Simulation summary

Q: What does harmonic transition-state theory on rev-vdW-DF2 give for the reaction SiN(C(CH3)(NCH3))(CH3)* → Me-amd* + Si* on Ru(10-15) (Me-amd: N,N'-dimethylacetamidinate) (remark: this method missed its lab check on barriers)?
A: The log10 of the forward rate constant in s⁻¹ at 200 °C is 8.2, the log10 of the forward rate constant in s⁻¹ at 300 °C is 9.0, the log10 of the forward rate constant in s⁻¹ at 400 °C is 9.5 and the log₁₀(k_−1/s⁻¹), reverse step, per site with θ = 1 for each reacting adsorbate, T = 300 °C is 4.4.

Task: estimate the harmonic transition-state theory on rev-vdW-DF2 result for the elementary step MoCl₂* + H* → MoCl* + HCl* on Mo(111) (remark: this method missed its lab check on barriers; only an estimate, as no saddle converged; a reactant or product has no intact minimum).
Answer: log₁₀(k1/s⁻¹), forward step, per site with θ = 1 for each adsorbed reactant, T = 200 °C -19.1, log₁₀(k1/s⁻¹), forward step, per site with θ = 1 for each adsorbed reactant, T = 300 °C -13.3 and log₁₀(k1/s⁻¹), forward step, per site with θ = 1 for each adsorbed reactant, T = 400 °C -9.3